At the PBEsol (partly with r2SCAN force constants) + T-matrix level, a Ge-for-Al substitution in Al1 N1 (net charge -1 e) (remark: not checked against measurements; the defect's scattering is probably a little low; a charged defect's resonance can depend on the cell's size) shows a frequency of the lowest phonon-scattering resonance, sharp or broad, determined from scattering phase shifts of 2.6 THz. According to r2SCAN + T-matrix, a La-for-Si substitution in 3C-SiC (neutral charge state with 1 unpaired electron) (remark: not checked against measurements; leaves out scattering by the defect's spin or reorientation) has a frequency of the lowest phonon-scattering resonance, sharp or broad, determined from scattering phase shifts of 2.4 THz.